| compound | symmetry | case | functional | remark | result |
|---|---|---|---|---|---|
| rock-salt scandium nitride | Fm-3m, no. 225 | - | PBEsol | - | density of states within about 0.2 eV of the Fermi level 0.028 states/eV per atom |
| (11-20) ThPb surface | R-3m, no. 166 | 3.5 Å thick | PBEsol | - | density of states within about 0.2 eV of the Fermi level 0.880 states/eV per atom |
| YRu2Si2 | I4/mmm, no. 139 | - | r2SCAN | - | density of states within about 0.2 eV of the Fermi level 0.456 states/eV per atom |
| (11-20) NiCo2Si6 surface | P-3m1, no. 164 | 5.6 Å thick | r2SCAN | - | density of states within about 0.2 eV of the Fermi level 0.488 states/eV per atom |
| (100) AgIn surface | C2/m, no. 12 | 11.9 Å thick | PBEsol | - | density of states within about 0.2 eV of the Fermi level 0.338 states/eV per atom |
| PdAu2 | I4/mmm, no. 139 | - | WC | doubtful | density of states within about 0.2 eV of the Fermi level 0.393 states/eV per atom |
| NiPS4 | C2/m, no. 12 | 2D form, layer count 2 | LDA | - | density of states within about 0.2 eV of the Fermi level 0.559 states/eV per atom; largest spin moment on one atom 0.000 μB |
| (110) WGeSi surface | I4mm, no. 107 | 11.5 Å thick | PBEsol | doubtful | density of states within about 0.2 eV of the Fermi level 0.589 states/eV per atom |
| RuFe | - | (110)-oriented film, ~8 Å thick, outermost Ru replaced by Rh | LDA | - | density of states within about 0.2 eV of the Fermi level 1.490 states/eV per atom; spin polarisation near the Fermi level -10.14 %; largest spin moment on one atom 2.923 μB |
| MgAg2La | Fm-3m | (110) surface, 5.0 Å film | PBEsol | - | density of states within about 0.2 eV of the Fermi level 0.838 states/eV per atom |
| (0001) ω-zirconium surface | P6/mmm, no. 191 | 14.7 Å thick | PBE | - | density of states within about 0.2 eV of the Fermi level 1.137 states/eV per atom |
| TiGeSb | - | (100)-oriented film, ~7 Å thick, outermost Sb replaced by Sn | PBEsol | - | density of states within about 0.2 eV of the Fermi level 0.890 states/eV per atom |